First-principles data

Compound  Space group  Method  Energy of formation [eV/atom]
HgVTeO6  C2/c  r²SCAN  -1.45